First-principles data

formula  symmetry  theory  average volume per atom [Å³ per atom]
C12H16Cl2CuN8  C2/c  r2SCAN+rVV10  10